First-principles data

PBEsol gives CdZn7S4Se4 in P3m1 a Debye temperature from elastic constants of 288.2 K.